DFT results

Task: estimate the DFT-r2SCAN result for MoCuTlSe2S2 (C2).
Answer: theoretical density 5.13 g cm⁻³, energy relative to the most stable decomposition products 79 meV per atom and cohesive energy (E_coh) 3.74 eV atom⁻¹

Q: What does DFT-r2SCAN give for CuGeC (P-3m1) (no spin)?
A: The theoretical density is 6.41 g cm⁻³, the cohesive energy (E_coh) is 4.81 eV atom⁻¹ and the Fermi-level density of states is 0.211 per eV per atom.

Task: estimate the r2SCAN+rVV10 result for ZrRu2O7 (P21).
Answer: theoretical density 6.06 g cm⁻³, energy relative to the most stable decomposition products 90 meV per atom and cohesive energy (E_coh) 5.73 eV atom⁻¹

Task: estimate the DFT-r2SCAN result for W6VTa4Hf2 (Cm).
Answer: theoretical density 16.17 g cm⁻³, energy relative to the most stable decomposition products 62 meV per atom, cohesive energy (E_coh) 7.53 eV atom⁻¹ and Fermi-level density of states 0.54 per eV per atom

Task: estimate the DFT-r2SCAN result for PdSi3 (Cmcm) (spin-unpolarized).
Answer: theoretical density 4.29 g cm⁻³, cohesive energy (E_coh) 4.73 eV atom⁻¹ and Fermi-level density of states 0.13 per eV per atom

Q: What does DFT-r2SCAN give for MoZn2O5 (C2/c)?
A: The theoretical density is 4.60 g cm⁻³, the energy relative to the most stable decomposition products is 123 meV per atom and the cohesive energy (E_coh) is 4.62 eV atom⁻¹.

Q: What does r2SCAN+U give for Cr4Cu8Ge7O24 (P2/m)?
A: The theoretical density is 5.97 g cm⁻³ and the energy relative to the most stable decomposition products is 72 meV per atom.

Task: estimate the r2SCAN+rVV10 result for AgHg4SbSe3 (P-43m).
Answer: theoretical density 8.22 g cm⁻³, energy relative to the most stable decomposition products 136 meV per atom, cohesive energy (E_coh) 1.93 eV atom⁻¹ and Fermi-level density of states 0.08 per eV per atom

Q: What does DFT-r2SCAN give for Sn2SrO5 (P4_2/mnm)?
A: The theoretical density is 5.35 g cm⁻³, the energy relative to the most stable decomposition products is 300 meV per atom and the cohesive energy (E_coh) is 4.77 eV atom⁻¹.

Task: estimate the DFT-r2SCAN result for Ba2NiThO6 (Fm-3m).
Answer: theoretical density 7.64 g cm⁻³, energy relative to the most stable decomposition products 69 meV per atom and cohesive energy (E_coh) 5.90 eV atom⁻¹

Q: What does r2SCAN+rVV10 give for Mo3PN4 (P-42c)?
A: The theoretical density is 7.02 g cm⁻³, the energy relative to the most stable decomposition products is 413 meV per atom, the cohesive energy (E_coh) is 5.31 eV atom⁻¹ and the Fermi-level density of states is 0.22 per eV per atom.

Q: What does DFT-r2SCAN give for LaFeN2 (I-42d)?
A: The theoretical density is 6.46 g cm⁻³, the energy relative to the most stable decomposition products is 244 meV per atom and the cohesive energy (E_coh) is 5.31 eV atom⁻¹.